## Al2 Au3 Cu1 Ga2 Te8 (P-4), temperature: 900, bands: hse06
Boltzmann transport at a constant relaxation time (r2SCAN's bands fitted to HSE06's, with spin-orbit coupling) results
Seebeck coefficient without doping at 900 K: -287 μV/K

## Bi1 Ge1 Te3 (Cmc2_1), temperature: 900, bands: hse06
Boltzmann transport at a constant relaxation time (r2SCAN's bands fitted to HSE06's, with spin-orbit coupling) results
Seebeck coefficient without doping at 900 K: -96 μV/K

## Au3 Bi2 La3 Sb2 (I2_13), temperature: 900, bands: hse06
Boltzmann transport at a constant relaxation time (r2SCAN's bands fitted to HSE06's, without spin-orbit coupling) results
Seebeck coefficient without doping at 900 K: -348 μV/K

## TlBiS4 (Ibca), temperature: 900, bands: hse06
Boltzmann transport at a constant relaxation time (r2SCAN's bands fitted to HSE06's, with spin-orbit coupling) results
Seebeck coefficient without doping at 900 K: 69 μV/K